Simulation summary

* the gas-phase dissociative ionization e⁻ + Ru(acac)(cod) → Ru(acac) + cod⁺ + 2 e⁻, acac: acetylacetonato, cod: 1,5-cyclooctadiene: B2GP-PLYP-D3(BJ)//ωB97X-D3(BJ) (remark: not checked against measurements; a ground state's spin is unsure) thermochemical reaction threshold ΔE(0 K) 12.75 eV
* isolated Co atom adsorbed at the B-type ledge of Pt(111) (triangular microfacet geometry): transition-state theory on PBEsol (remark: the same calculation in r2SCAN+rVV10 missed its lab check on barriers) edge-diffusion jump rate per path along the base of the step at 25 °C 2.9e+07 s⁻¹, edge-diffusion jump rate per path along the base of the step at 100 °C 2.6e+08 s⁻¹, edge-diffusion jump rate per path along the base of the step at 250 °C 3.1e+09 s⁻¹, edge-diffusion jump rate per path along the base of the step at 400 °C 1.2e+10 s⁻¹
* the gas-phase ion-pair formation e⁻ + C2F5COF → CF2CF2CFO⁺ (rearranged) + F⁻ + e⁻, parent molecule: pentafluoropropionyl fluoride: B2GP-PLYP-D3(BJ)//ωB97X-D3(BJ) (remark: not checked against measurements) thermochemical reaction threshold ΔE(0 K) 10.78 eV
* bare Mo(110), reaction Ru(EtCp)2 → Ru(EtCp)* + EtCp* (Ru(EtCp)2 = bis(ethylcyclopentadienyl)ruthenium) at a full inhibitor layer of acetic acid (bound by AcOH → C2H3O* + O* + ½ H2; 3.9 per nm²), 1.54 nm² cell, gas at 10 Pa: transition-state theory on rev-vdW-DF2//r2SCAN+rVV10 (remark: not checked against measurements; from a constrained structure, not a true saddle; the top may be a constrained point on the way into the layer; with estimated vibrations) lg(k/s⁻¹) for the reaction starting from the adsorbed state, 250 °C -10.1
* TaFCl2⁻ + F dissociation channel of isolated TaF2Cl2⁻: ωB97M-V//ωB97X-D3(BJ) (remark: not checked against measurements) energy change on dissociation at 0 K 6.66 eV
* 4H-silicon carbide, Si self-interstitial, 4H polytype, charge 0, on the Si site with 4 C at 1.89 to 1.90 Å, atom: C with 5 Si at 1.89 to 2.03 Å, 1.9 Å from the defect: PBEsol ΔSCF on r2SCAN geometries (remark: such values missed their lab check) ΔE_B(C 1s) relative to the same site in the perfect lattice 0.84 eV, C 1s binding energy minus its site-averaged value in the defect-free lattice 0.86 eV
* amorphous indium gallium oxide with an atomic In:Ga ratio of 1:5, Ga atom (bonded to 4 O; 3.42 Å from the defect) at interstitial H (charge -1; as H on metal; nearest metals Ga at 1.6 Å, Ga at 2.6 Å, Ga at 3.1 Å, Ga at 3.2 Å and Ga at 3.3 Å): LAK on r2SCAN geometries (remark: such values missed their lab check; a learned potential made the glass; usually not the lowest form at this charge; the sign means little, as η is near 1) ⁷¹Ga quadrupole coupling constant (C_Q) 20.4 MHz
* regular Zn-O bond near the a-HfO2/a-InGa3Zn2O8 interface, 0.2 Å into the amorphous InGa3Zn2O8 from interface 2, total charge 0, reaction: Zn-O + H2 → Zn-H + H-O: r²SCAN (remark: one path at one site in one model; not checked against measurements) energy change from the isolated neutral site and gaseous H2 to the initial state 1.40 eV, apparent reaction barrier measured from the isolated neutral site and gaseous H2 1.52 eV, energy change from the isolated neutral site and gaseous H2 to the final state 0.79 eV